DFT results

amorphous SiO2 with 4.1 OH per nm², reaction O-[C3H9Si]* + TiBr4 → O-TiBr3* + [C3H9Si]Br at a full inhibitor layer of (dimethylamino)trimethylsilane (bound by SiMe3(NMe2) + H* → SiC3H9* + C2H7N; 2.8 per nm²), 1.45 nm² cell, gas at 10 Pa; transition-state theory on rev-vdW-DF2//r2SCAN+rVV10 (remark: not checked against measurements; one patch of a glass that a learned potential made; the slab has a lower form; with estimated vibrations); Arrhenius activation energy of the reaction from the adsorbed state (400 °C): 1.99 eV; log10 of the rate constant of the reaction from the adsorbed state in s⁻¹ (400 °C): -2.8; log10 of the reverse rate constant in s⁻¹ (400 °C): 2.9; log10 of the reaction probability per collision (400 °C): -17.6
amorphous HfO2 with 6.7 OH/nm², H2O adsorbed on a full inhibitor layer of 2,2,6,6-tetramethyl-3,5-heptanedione (enol) (bound by Hthd + OH* → C11H19O2* + H2O; 1.7 per nm²), at a gas pressure of 10 Pa, in a 1.19 nm² simulation cell; transition-state theory on ωB97M-V//r2SCAN+rVV10 (remark: r2SCAN+rVV10 missed its lab check on layers' densities and losses; one patch of a glass that a learned potential made); log10 of the equilibrium fractional coverage by the intact molecule, ignoring reactions (250 °C): -1.9
bare Ru(0001), reaction Hf(NEtMe)4 → Hf(NEtMe)3* + NEtMe* (Hf(NEtMe)4 = tetrakis(ethylmethylamido)hafnium) at a full inhibitor layer of pyridine (bound by pyridine → pyridine*; 2.5 per nm²), 1.57 nm² cell; rev-vdW-DF2//r2SCAN+rVV10 (remark: not checked against measurements; an unconfirmed saddle; the inhibitors move aside, over an unknown barrier); activation barrier (from the adsorbed state): 1.43 eV
bare W(110), tetrakis(dimethylamido)hafnium adsorbed on a full inhibitor layer of diethyl disulfide (bound by Et2S2 → 2 C2H5S*; 2.7 per nm²), less one molecule per cell,, 1.48 nm² cell, gas at 10 Pa; transition-state theory on rev-vdW-DF2//r2SCAN+rVV10 (remark: not checked against measurements; with estimated vibrations); log10 of the equilibrium fractional coverage by the intact molecule, ignoring reactions (250 °C): -8.5
clean Cu(111) surface, bis(diethylamino)silane adsorbed on a full inhibitor layer of aniline (bound by aniline → C6H6N* + ½ H2; 5.4 per nm²), cell footprint 1.48 nm²; transition-state theory on optB88-vdW//r2SCAN+rVV10 (remark: not checked against measurements; with estimated vibrations); log10 of the rate constant of molecular desorption in s⁻¹ (150 °C): 11.1; log10 of the rate constant of molecular desorption in s⁻¹ (250 °C): 12.6
clean distorted cubic-phase TaN(100), HfCl4 adsorbed on a full inhibitor layer of pyridine (bound by pyridine → C5H4N* + ½ H2; 5.2 per nm²), less one molecule per cell,, cell footprint 1.54 nm²; optB88-vdW//r2SCAN+rVV10 (remark: not checked against measurements; its electronic state is in doubt; the ideal slab's distortion is peculiar to this cell); molecular adsorption energy (negative if bound): -1.96 eV
amorphous TiO2 with 4.1 OH per nm², carrying the product of O-H* + Mo(cht)(CO)3 → O-Mo(CO)3(cht·H)*, reaction Mo(CO)3(cht·H)* + H2 → Mo(CO)2(cht·H)(H2)* + CO, 1.46 nm² cell, gas at 10 Pa; transition-state theory on r2SCAN+rVV10 (remark: not checked against measurements; a lower path may exist; one patch of a glass that a learned potential made; the ligand could probably leave far faster unaided); log10 of the net rate per site in s⁻¹, ignoring competing reactions (150 °C): -6.4; log10 of the net rate per site in s⁻¹, ignoring competing reactions (250 °C): -4.1; log10 of the net rate per site in s⁻¹, ignoring competing reactions (350 °C): -2.7; log10 of the net rate per site in s⁻¹, ignoring competing reactions (450 °C): -1.7
clean TiN(100), reaction [CH3O3S]* + Ru(EtCp)2 → EtCp* + [CH3O3S]Ru(EtCp)* (Ru(EtCp)2 = bis(ethylcyclopentadienyl)ruthenium) at a full inhibitor layer of methanesulfonic acid (bound by MeSO3H → CH3SO3* + ½ H2; 5.6 per nm²), less one molecule per cell,, at a gas pressure of 10 Pa, in a 1.78 nm² simulation cell; transition-state theory on r2SCAN+rVV10 (remark: not checked against measurements; a lower path may exist; from a constrained structure, not a true saddle; with estimated vibrations); Arrhenius activation energy of the reaction from the adsorbed state (250 °C): 7.14 eV; log10 of the prefactor of the reaction from the adsorbed state in s⁻¹ (250 °C): 13.5; log10 of the rate constant of the reaction from the adsorbed state in s⁻¹ (250 °C): -55.3; log10 of the reaction probability per collision (250 °C): -66.2
amorphous Al2O3 with 7.2 OH/nm², reaction [C6H6N]* + GaCl3 → Cl* + [C6H6N]GaCl2 at a full inhibitor layer of aniline (bound by aniline + OH* → C6H6N* + H2O; 4.5 per nm²), at a gas pressure of 10 Pa, in a 1.11 nm² simulation cell; transition-state theory on ωB97M-V//r2SCAN+rVV10 (remark: not checked against measurements; an unconfirmed saddle; one patch of a glass that a learned potential made; the slab has a lower form; with estimated vibrations); log10 of the rate constant of the reaction from the adsorbed state in s⁻¹ (250 °C): -1.4
β-Si3N4(0001) with 6.0 OH and 6.0 NH per nm², carrying the product of O-H* + Ru(cymene)(chd) → O-Ru(cymene)(chd·H)*, reaction Ru(cymene)(chd·H)* + H2 → Ru(chd·H)(H2)* + cymene, cell footprint 1.50 nm²; HSE06-D3(BJ)//r2SCAN+rVV10 (remark: not checked against measurements; the slab has a lower form); reaction energy (from the separated reactants to the separated products): 0.99 eV
Cu2O(100) with a bridging-OH density of 5.6 nm⁻² (copper native-oxide model), holding the O-WCl4* left when WCl5 reacts with O-H* and releases HCl, reaction WCl4* + H2 → WHCl3* + HCl, cell footprint 1.43 nm²; HSE06-D3(BJ)//r2SCAN+rVV10 (remark: not checked against measurements); activation barrier (from the adsorbed state): 1.15 eV; transition-state energy (relative to the separated reactants): 1.20 eV; reaction energy (from the separated reactants to the adsorbed products): 0.66 eV; reaction energy (from the separated reactants to the separated products): 1.08 eV; desorption energy of the gaseous product: 0.41 eV
native oxide of molybdenum, modeled as amorphous MoO3 with 4.1 OH per nm², tetrakis(dimethylamido)hafnium adsorbed on a full inhibitor layer of pyridine (bound by pyridine → C5H4N* + H*; 2.0 per nm²), cell footprint 1.46 nm²; rev-vdW-DF2//r2SCAN+rVV10 (remark: not checked against measurements; one patch of a glass that a learned potential made); molecular adsorption energy (negative if bound): -0.92 eV